Calculated properties

Calculations on the reaction PhSH → S* + C6H5* + H* (in which further bonds part too; PhSH = benzenethiol) on Ru (0001), bare (1.01 nm² cell, gas at 10 Pa) with transition-state theory on r²SCAN+rVV10 (remark: this method missed its lab check on sticking probabilities; with estimated vibrations) yield a log10 of the prefactor of the reaction from the adsorbed state in s⁻¹ (250 °C) of 12.5 and a log10 of the rate constant of the reaction from the adsorbed state in s⁻¹ (250 °C) of 6.4.

Calculations on an O atom (bonded to 3 In; 3.18 Å from the defect) at interstitial H (charge -1; as a hydroxyl; nearest metals In at 2.6 Å, In at 2.6 Å, Ga at 2.7 Å, Ga at 2.8 Å and In at 2.8 Å) in amorphous InGaZnO₄ with a low mass density of 5.24 g cm⁻³ with LAK on r²SCAN geometries (remark: such values missed their lab check; a learned potential made the glass; metals trap two of the electrons, and in HSE06 such forms are almost never as stable as charge +1) yield a quadrupole coupling C_Q of ¹⁷O of 4.65 MHz.

Calculations on 5-atom Au cluster on α-SiO₂(101) (cristobalite) with a surface F density of 4.9 nm⁻² (lowest heaped or upright form) with r²SCAN+rVV10 yield a shortest Au-Au distance within the cluster of 2.57 Å, a shortest distance to a surface F atom of 2.78 Å, a net Bader charge on the cluster of 0.07 e, a net Hirshfeld spin moment on the cluster of 1.0 μB and an adhesion energy against the free cluster frozen in this shape (positive if bound) of 0.77 eV.

Calculations on the reaction GeH4(g) + Cl* → H* + GeH3Cl(g) (exchange with a surface group; the two bonds swap partners) at a surface Si atom on Cl-covered Si(001)-2×1, strained by −1.5% in its plane (2.29 nm² cell) with rev-vdW-DF2//r²SCAN+rVV10 (remark: not checked against measurements; includes a rearrangement after desorption) yield a desorption energy of the gaseous product of -0.14 eV.

With RPBE ΔSCF on r²SCAN+rVV10 geometries, we obtain for a Ru atom (bonded to 7 C, and to 3 Mo of the surface) of intact adsorbed (benzene)(1,3-cyclohexadiene)ruthenium on bare (110)-oriented molybdenum surface (coverage 0.89 per nm²) (remark: not checked against measurements; partly dissociated, with a bond stretched by over 18%; less sure for a transition metal in a compound) a core-level Ru 3d5/2 binding-energy shift (relative to Ru bonded to 10 C in gaseous Ru(C6H6)(chd), after adding the adsorbate-free surface's work function) of -0.56 eV.

Calculations on reconstructed, F-bearing fluorinated monoclinic HfO₂(1̄11) after substitution of F for O (2.3 O sites per nm², 2 F per site) (1.31 nm² cell) with r²SCAN+rVV10 (remark: a rebuilt layer, which a real surface needn't reach; from a provisional projection) yield a mean ICOHP of the intact back bonds to F, O before the modification (surface Hf bonded to 1 F of the added atoms) of -3.92 eV and a mean ICOHP of the intact back bonds to F, O after the modification (surface Hf bonded to 1 F of the added atoms) of -3.80 eV.

With transition-state theory on ωB97M-V//r²SCAN+rVV10, we obtain for the reaction F* + Hf(NMe2)4 → NMe2* + HfF(NMe2)3 (Hf(NMe2)4 = tetrakis(dimethylamido)hafnium) on amorphous Si₃N₄ with 4.3 × 10¹⁴ F/cm² and 4.3 × 10¹⁴ NH/cm² (1.16 nm² cell, gas at 10 Pa) (remark: r2SCAN+rVV10 missed its lab check on sticking probabilities; its edge-sharing tetrahedra may be unusually reactive; one patch of a glass that a learned potential made; the slab has a lower form; with estimated vibrations) a log10 of the rate constant of the reaction from the adsorbed state in s⁻¹ (250 °C) of 3.9.

Calculations on a 3-atom Mn cluster on bare GaN(10-10) (lowest form found, unreacted with the surface) with DFT-PBEsol (remark: the same calculation in r2SCAN+rVV10 missed its lab check) yield a binding energy per atom against isolated adatoms (positive if bound) of 0.26 eV, an energy to detach one atom as an isolated adatom of 0.21 eV and a binding energy per atom against free atoms (positive if bound) of 2.78 eV.

With optB88-vdW//r²SCAN+rVV10, we obtain for the reaction MoCl5 → MoCl4* + Cl* on amorphous MoO₃ surface bearing 4.1 OH groups per square nanometer, a model of the native oxide on Mo metal (1.46 nm² cell) (remark: not checked against measurements; one patch of a glass that a learned potential made) a reaction energy (from the separated reactants to the adsorbed products, with the surface annealed) of -1.28 eV.